Relaxed structures from a DFT study of an O vacancy near the interface of ZrO2/SiO2 on Si(001)

They can include metastable forms and reference structures, such as a clean host or a free molecule. Learned potentials proposed many of the starting structures, and made any amorphous part.

A periodic cell (H8O259Si244Zr66), relaxed in HSE06:
577
Lattice="10.8885 10.8885 0 -10.8885 10.8885 0 1.0815 -0.3679 38.1182" pbc="T T T"
O -8.039 13.61 0.097
Si -6.859 14.733 0.148
O -2.564 8.106 0.223
O 2.858 13.613 0.168
O -2.558 19.003 0.231
Si -1.432 9.268 0.279
Si 4.038 14.733 0.298
Si -1.416 20.156 0.29
Si 1.595 1.729 0.39
Si 2.007 7.063 0.392
Si -6.783 9.385 0.439
Si 4.111 9.391 0.447
Si 1.601 12.612 0.431
Si 2.009 17.934 0.388
Si -3.685 6.969 0.512
Si -3.671 17.862 0.531
Si -1.708 3.573 0.629
Si -3.405 12.692 0.567
Si 7.511 12.682 0.59
Si -1.714 14.459 0.624
Si 0.243 8.155 1.562
Si -8.063 10.949 1.618
Si 2.832 10.943 1.642
Si -5.237 13.696 1.622
Si 0.251 19.032 1.566
Si 3.051 5.44 1.671
Si -2.423 10.911 1.711
Si 8.485 10.904 1.734
Si 5.676 13.665 1.675
Si 3.03 16.343 1.731
Si 0.113 2.757 1.849
Si -2.576 5.384 1.817
Si -5.254 8.19 1.762
Si 5.64 8.193 1.765
Si -2.568 16.27 1.825
Si 0.1 13.646 1.861
Si 1.577 4.159 3.05
Si -1.1 6.796 3.008
Si -9.355 9.539 3.008
Si 1.527 9.535 3.015
Si -6.618 12.284 2.964
Si 4.274 12.267 2.998
Si -1.094 17.681 3.018
Si -6.547 6.798 3.14
Si 4.339 6.783 3.117
Si -3.857 9.574 3.056
Si 7.037 9.571 3.066
Si 1.558 15.042 3.079
Si -1.095 1.296 3.199
Si -3.962 4.106 3.173
Si -1.115 12.179 3.193
Si -3.98 14.995 3.154
Si -2.534 2.707 4.447
Si 0.226 5.485 4.435
Si -7.975 8.193 4.397
Si -2.484 8.167 4.381
Si 2.912 8.179 4.387
Si -5.263 10.927 4.381
Si 5.632 10.915 4.402
Si -7.958 13.631 4.379
Si -2.552 13.596 4.436
Si 2.927 13.627 4.393
Si -2.481 19.052 4.387
Si 5.64 5.466 4.542
Si -10.63 10.837 4.506
Si 0.248 10.838 4.504
Si 0.217 16.373 4.457
Si -5.246 5.466 4.551
Si -1.148 4.093 5.777
Si 4.251 4.08 5.812
Si -3.831 6.837 5.815
Si 1.569 6.841 5.788
Si 7.054 6.833 5.814
Si -1.154 9.497 5.809
Si 4.284 9.536 5.768
Si -6.602 9.551 5.766
Si -9.279 12.263 5.794
Si -3.911 12.252 5.788
Si 1.6 12.259 5.798
Si 6.986 12.252 5.794
Si -1.164 14.977 5.779
Si 4.251 14.969 5.819
Si 1.57 17.735 5.794
Si -1.15 20.386 5.809
Si 0.215 2.729 7.143
Si 2.91 5.471 7.148
Si -5.228 8.196 7.147
Si -2.53 10.887 7.125
Si 8.364 10.885 7.13
Si 0.207 13.616 7.143
Si -2.492 5.449 7.172
Si 0.207 8.156 7.176
Si 5.66 8.189 7.15
Si -7.936 10.908 7.171
Si 2.949 10.901 7.168
Si -5.253 13.617 7.152
Si 5.638 13.617 7.154
Si -2.499 16.335 7.176
Si 2.91 16.362 7.152
Si 0.207 19.046 7.181
Si -1.171 1.363 8.489
Si -3.886 4.083 8.51
Si 1.56 4.115 8.505
Si -6.593 6.813 8.504
Si 4.293 6.809 8.506
Si -9.316 9.531 8.513
Si -3.863 9.548 8.517
Si 1.57 9.527 8.512
Si 7.026 9.545 8.517
Si -6.576 12.267 8.54
Si -1.176 12.25 8.489
Si 4.311 12.263 8.536
Si -3.891 14.97 8.513
Si 1.556 15.004 8.503
Si -1.144 6.806 8.551
Si -1.147 17.694 8.551
Si 0.166 10.868 9.842
Si 11.057 10.869 9.845
Si 2.951 2.784 9.856
Si -5.24 5.448 9.875
Si 0.21 5.441 9.903
Si 5.646 5.445 9.879
Si -7.937 8.182 9.877
Si -2.524 8.177 9.894
Si 2.951 8.18 9.876
Si 8.364 8.175 9.896
Si -5.196 10.912 9.889
Si 5.692 10.91 9.887
Si -2.542 13.596 9.873
Si 8.349 13.597 9.872
Si 2.949 13.671 9.851
Si 0.208 16.33 9.904
Si 1.559 1.379 11.093
Si 1.557 12.267 11.091
Si -1.203 4.085 11.217
Si -3.902 6.815 11.239
Si 1.585 6.82 11.237
Si 6.986 6.814 11.24
Si -6.534 9.533 11.221
Si 4.355 9.532 11.219
Si -1.205 14.973 11.218
Si 1.584 17.709 11.237
Si 4.314 4.106 11.291
Si -1.184 9.539 11.281
Si 9.705 9.538 11.281
Si -3.864 12.247 11.308
Si 7.025 12.247 11.304
Si 4.314 14.995 11.285
Si -7.923 10.974 12.423
Si 2.965 10.974 12.421
Si 0.172 2.654 12.457
Si 0.171 13.542 12.457
Si -2.552 5.463 12.596
Si 2.964 5.517 12.63
Si 0.217 8.173 12.597
Si -2.554 16.351 12.6
Si 2.964 16.404 12.628
Si 0.217 19.061 12.598
Si -5.207 8.176 12.658
Si 5.681 8.177 12.658
Si -2.559 10.849 12.719
Si 8.329 10.849 12.717
Si -5.214 13.62 12.681
Si 5.674 13.62 12.676
Si 1.53 4.044 13.733
Si 1.529 14.932 13.732
Si -9.223 9.604 13.764
Si 1.666 9.605 13.763
Si 4.273 12.207 13.948
Si -1.161 6.819 13.952
Si -6.615 12.205 13.951
Si -1.107 12.211 13.953
Si 9.782 12.211 13.952
Si 7.01 15.011 14.048
Si -1.161 17.707 13.955
Si -6.636 6.918 14.079
Si 4.253 6.92 14.079
Si -3.88 15.01 14.054
Si -3.883 9.477 14.175
Si 7.006 9.477 14.175
Si 2.618 2.521 15.098
Si 0.04 5.18 15.088
Si 2.618 13.41 15.098
Si 0.04 16.067 15.09
Si 0.56 0.185 15.184
Si -2.169 2.967 15.218
Si -7.612 8.779 15.24
Si 3.277 8.781 15.239
Si -5.792 10.403 15.249
Si 5.097 10.405 15.247
Si 0.56 11.073 15.183
Si -2.169 13.853 15.223
Si -5.033 5.763 15.35
Si 5.854 5.766 15.353
Si -2.645 7.845 15.499
Si 8.245 7.846 15.502
O 1.559 1.396 15.623
O 1.56 12.283 15.622
O -1.055 4.086 15.687
O -1.054 14.972 15.69
O -3.825 6.765 15.793
O 7.063 6.767 15.795
H 0.819 5.803 16.18
H 0.819 16.689 16.181
O 3.038 3.325 16.446
O 3.035 14.213 16.447
O 0.32 10.255 16.586
H -5.513 10.83 16.65
H 5.375 10.834 16.647
O -2.716 13.092 16.562
O 8.168 13.097 16.556
O 0.321 21.143 16.587
O 2.499 8.669 16.71
O 2.497 19.554 16.711
O 5.138 5.404 16.77
O 5.145 16.28 16.767
O -1.978 8.096 16.989
O -1.979 18.985 16.994
Si 1.293 9.376 17.56
Si 1.294 20.264 17.561
Si 2.581 3.394 17.995
O -0.844 5.939 18.048
Si 2.58 14.283 17.997
O -4.412 14.435 17.962
O 6.472 14.423 17.976
O 1.069 4.009 18.126
Si -3.02 13.618 18.062
Si 7.871 13.614 18.06
O 1.068 14.899 18.129
O -0.844 16.828 18.052
Si 5.318 4.649 18.178
Si -1.094 7.527 18.238
O 0.344 8.266 18.249
Si 5.32 15.533 18.18
Si -1.094 18.417 18.243
O 0.343 19.156 18.252
O -1.662 3.502 18.529
O -1.662 14.391 18.532
O -8.245 12.806 18.621
O 2.642 12.807 18.624
O 3.826 4.211 18.666
Si -0.386 4.518 18.694
O -8.915 10.275 18.721
O 1.971 10.276 18.721
O 3.825 15.101 18.667
Si -0.386 15.407 18.698
O -3.397 12.412 19.045
O 7.508 12.397 19.033
O -4.952 5.568 19.36
O 5.933 5.567 19.364
Si -8.833 11.654 19.569
Si 2.053 11.654 19.57
O -1.854 7.777 19.677
O -1.853 18.666 19.684
O 0.551 1.245 19.96
O 0.549 12.133 19.964
O -4.249 10.12 20.061
O 6.649 10.113 20.056
O -0.178 4.743 20.272
Si -3.359 11.464 20.34
Si 7.536 11.459 20.334
O -0.18 15.631 20.276
O -1.775 11.143 20.553
O 9.118 11.141 20.562
Si -4.516 5.207 20.881
O -7.956 11.487 20.912
O 2.93 11.484 20.913
Si -4.519 16.092 20.883
Si -0.494 1.028 21.147
Si -0.501 11.914 21.146
O -3.07 4.562 21.164
O -3.072 15.449 21.164
Si -1.685 8.009 21.279
Si -1.689 18.896 21.287
Zr -4.914 8.828 21.381
Zr 5.976 8.822 21.372
O -5.608 15.057 21.526
O 5.279 15.063 21.523
O -4.534 6.675 21.583
O 6.349 6.67 21.589
O -0.51 8.958 21.672
O -3.828 12.128 21.728
O 7.057 12.13 21.716
O -0.521 19.849 21.689
O 3.257 5.772 21.777
O 3.252 16.664 21.775
Zr -1.169 4.476 21.894
Zr -1.173 15.363 21.896
O -0.851 2.418 21.967
O -6.753 8.248 21.971
O 4.139 8.245 21.998
O -0.859 13.303 21.967
O -1.565 6.602 22.131
O -3.033 8.586 22.083
O 7.847 8.582 22.086
O -1.571 17.488 22.137
O 2.855 3.164 22.249
O 2.853 14.055 22.246
Si 3.895 4.38 22.295
O 1.549 7.689 22.272
Si 3.893 15.272 22.29
O 1.548 18.585 22.269
O 0.178 0.294 22.429
O 0.163 11.177 22.431
Si 3.018 7.192 22.494
Si 3.019 18.089 22.484
O -5.507 10.295 22.677
O 5.387 10.288 22.667
Zr -7.748 11.933 22.83
Zr 3.134 11.932 22.831
O 0.395 4.803 23.246
Zr 0.691 9.234 23.223
O 0.389 15.694 23.245
Zr 0.694 20.128 23.226
Zr -3.309 6.65 23.407
O -8.296 9.977 23.383
O 2.584 9.974 23.377
Zr -3.315 17.531 23.415
Zr -4.31 11.766 23.628
Zr 6.58 11.763 23.615
O -6.015 12.831 23.694
O 4.874 12.831 23.678
O 1.613 1.826 23.835
O 1.603 12.717 23.825
O 3.857 4.601 23.948
O -4.42 5.038 23.945
O 3.856 15.492 23.943
O -2.034 4.891 24.025
O -2.037 15.777 24.032
O -4.421 15.917 23.959
Zr -0.449 1.558 24.06
O -5.003 7.633 24.146
Zr -0.456 12.442 24.058
O -2.477 12.905 24.112
O 8.415 12.9 24.101
O 3.344 7.211 24.16
O 5.883 7.621 24.162
Zr 4.438 9.213 24.24
O 3.348 18.11 24.15
Zr 1.854 3.836 24.27
Zr -6.45 9.223 24.253
Zr 1.852 14.728 24.263
Zr -0.465 6.039 24.836
O 0.575 7.845 24.792
Zr -0.468 16.927 24.837
O 0.571 18.736 24.793
O -2.167 7.458 24.878
O -0.252 10.635 24.858
O 10.643 10.636 24.853
O -2.172 18.341 24.883
O -4.652 10.176 25.002
O 6.236 10.171 24.989
Zr 5.032 5.938 25.12
Zr 7.511 14.524 25.143
Zr 5.034 16.836 25.106
O -7.168 11.205 25.223
O 3.717 11.206 25.203
Zr -3.375 14.524 25.166
O 0.12 3.076 25.37
O 0.112 13.963 25.368
O 1.376 5.49 25.57
O -4.31 12.588 25.644
O 6.576 12.587 25.626
O 1.374 16.38 25.565
Zr 4.536 13.09 25.828
Zr -6.352 13.083 25.853
O 2.717 3.031 26.016
O 2.713 13.914 26.001
O 3.711 8.767 26.148
O -5.298 14.909 26.075
O 5.592 14.914 26.058
Zr 2.142 18.208 26.146
Zr 2.144 7.315 26.151
O -7.177 8.765 26.156
O -4.191 6.289 26.459
O 6.7 6.274 26.471
O -2.285 9.776 26.648
O 8.609 9.77 26.639
O 3.754 16.919 26.641
O -1.11 6.013 26.711
O 3.755 6.025 26.659
O -1.112 16.893 26.714
Zr -2.585 7.594 26.89
Zr 8.303 7.586 26.895
Zr -0.365 10.428 26.924
Zr 10.528 10.431 26.919
Zr -4.079 10.673 26.886
Zr 6.816 10.658 26.868
O 1.482 0.787 27.017
O -2.897 3.762 27.041
O 1.288 9.13 27.02
Zr 3.033 10.469 27.042
O 1.475 11.675 27.006
O 1.289 20.022 27.025
Zr -7.851 10.466 27.061
O -2.903 14.639 27.073
O -0.947 1.469 27.176
O -0.954 12.355 27.193
Zr 0.95 2.731 27.282
Zr 0.938 13.617 27.271
O -6.165 11.782 27.491
O 4.717 11.788 27.47
O 6.496 8.84 27.702
O -4.399 8.852 27.711
Zr -4.386 4.921 28.02
Zr -4.388 15.802 28.038
O -0.905 7.948 28.143
O -0.909 18.829 28.148
O 1.903 6.869 28.209
O 1.904 17.766 28.199
O -0.494 3.934 28.329
O -3.621 12.037 28.333
O 7.267 12.035 28.305
O -0.495 14.818 28.345
O 2.258 3.761 28.484
Zr 8.891 13.389 28.541
O 2.252 14.656 28.456
Zr -1.994 13.381 28.571
O -5.964 14.557 28.624
O 4.916 14.563 28.597
Zr 3.364 16.361 28.643
Zr 3.363 5.464 28.664
O -2.859 6.191 28.676
O -2.86 17.068 28.691
Zr -0.928 5.881 28.885
Zr -0.928 16.765 28.891
O -5.679 6.401 28.992
O 5.208 6.397 29.004
O -8.081 9.693 29.046
O 2.807 9.684 29.025
O -0.257 10.337 29.025
O 10.624 10.34 29.014
Zr 0.842 8.519 29.133
Zr 0.834 19.409 29.136
Zr 5.606 12.773 29.348
Zr -5.268 12.776 29.41
O 0.894 1.89 29.538
Zr 5.786 8.334 29.547
O 0.894 12.769 29.529
Zr -5.1 8.333 29.551
O -3.598 14.331 29.608
O 7.3 14.353 29.56
O -5.46 10.511 29.842
O 5.413 10.494 29.814
O 3.731 12.398 30.037
O -7.151 12.407 30.058
O 0.164 6.958 30.266
O 0.167 17.839 30.266
Zr 2.352 2.952 30.396
O 9.238 12.748 30.432
Zr 2.348 13.853 30.359
O 7.396 8.231 30.548
O -1.639 12.738 30.459
O 2.888 15.987 30.526
O 2.909 5.067 30.558
O -3.493 8.228 30.554
Zr -7.257 10.374 30.7
Zr 3.618 10.36 30.684
Zr 10.877 11.376 30.748
Zr 0.009 11.37 30.753
O -1.332 4.638 30.922
O -1.355 15.527 30.946
O 0.939 9.361 31.046
O 0.895 20.253 31.046
O -6.431 8.497 31.085
O 4.448 8.487 31.082
O 5.848 13.388 31.415
O -5.046 13.386 31.525
Zr -2.971 14.115 31.608
Zr 7.92 14.135 31.57
O 1.926 0.869 31.765
O 1.957 11.753 31.777
O 1.063 14.58 31.838
O 1.063 3.682 31.869
Si -0.307 4.502 32.149
Si -3.171 8.411 32.125
Si 7.723 8.422 32.115
O 3.518 14.275 32.236
Si -0.303 15.39 32.151
O -3.808 4.936 32.267
Zr 0.278 7.887 32.325
Zr 0.282 18.777 32.331
O 3.535 3.392 32.351
O 2.432 7.202 32.436
O -1.708 7.855 32.38
O -3.822 15.77 32.37
O 2.427 18.095 32.428
O -1.707 18.753 32.381
O -3.416 9.951 32.523
O 7.464 9.96 32.507
O -0.99 10.948 32.452
O 9.877 10.986 32.457
Zr 2.525 16.07 32.643
Zr 2.516 5.169 32.67
Si 4.835 13.485 32.689
O 0.346 5.826 32.785
O -3.03 12.586 32.849
O 7.818 12.602 32.807
O 0.352 16.715 32.785
O -4.363 7.588 32.943
O 6.538 7.59 32.936
O -7.751 9.814 32.864
O 3.202 9.843 32.883
Si -6.045 13.469 32.853
O -6.667 11.947 33.027
Si -2.445 11.115 33.123
Si 8.411 11.143 33.111
O 4.259 12.006 33.059
O 4.768 5.944 33.238
Zr -6.817 7.964 33.153
Zr 4.065 7.962 33.164
Si -8.189 11.345 33.155
Si 2.747 11.37 33.165
O 4.747 16.839 33.154
O -1.12 3.609 33.268
Si -4.498 5.944 33.288
Si 6.408 5.967 33.331
O -1.08 14.49 33.287
O 5.437 14.186 34.033
O 0.293 8.712 34.128
O 0.3 19.605 34.134
O 1.868 0.759 34.47
O 1.929 11.68 34.487
O 2.413 5.237 34.621
O 2.433 16.115 34.601
O -3.698 5.839 34.703
O -2.558 10.944 34.746
O 8.269 10.966 34.733
O -3.681 16.753 34.742
Si -0.915 3.446 34.921
Si -0.864 14.337 34.937
O 3.389 7.648 35.011
O 3.422 18.515 35.008
O 0.601 2.878 35.264
Si -5.805 13.66 35.33
O 0.655 13.783 35.292
O 3.446 2.519 35.437
O -1.642 7.467 35.441
O 8.78 13.405 35.444
O -1.259 4.914 35.489
O -4.644 12.495 35.505
O -2.043 13.391 35.456
O 3.499 13.414 35.525
O -1.234 15.802 35.5
O -1.615 18.356 35.465
Si 1.925 1.931 35.598
Si 2.423 6.486 35.644
Si -0.153 8.145 35.564
Si 1.974 12.831 35.638
Si 5.121 13.672 35.563
Si 2.45 17.356 35.635
Si -0.125 19.034 35.573
Si -2.409 6.06 35.674
Si -3.052 12.146 35.708
O 6.205 12.448 35.709
Si -2.378 16.95 35.701
Si 7.817 12.134 35.752
O 0.918 7 35.94
O 0.95 17.886 35.932
O -5.483 14.629 36.642
O -0.104 9.228 36.802
O 5.444 14.67 36.813
O -0.073 20.112 36.815
O 1.865 1.244 37.064
O 2.861 5.92 37.099
O 1.89 12.126 37.093
O 2.877 16.785 37.095
O -3.03 5.999 37.172
O -2.819 11.718 37.238
O -3.004 16.874 37.194
H -5.053 9.584 37.345
O 8.162 11.683 37.254
H -0.161 3.629 37.413
H 5.84 9.601 37.357
H -0.146 14.529 37.42
O -6.786 7.886 38.086
O 4.103 7.901 38.085
